With r2SCAN+rVV10, we obtain for a surface Zn atom (bonded to 3 O, and to Cl of the adsorbate; 0.1 Å below the adsorbate-free surface's top heavy atom) beside the adsorbed product of the step TiCl3* → TiCl2* + Cl* (earlier: TiCl4 dissociates at its bond to Cl) on clean wz-ZnO(10-10) surface (coverage 0.75 per nm²) (remark: the product may have lower forms) a length of the shortest zinc–oxygen bond of 1.91 Å, a maximum bond distance r_max(Zn–O) of 1.97 Å and an interatomic distance of the Zn-Cl bond (substrate to adsorbate) of 2.48 Å.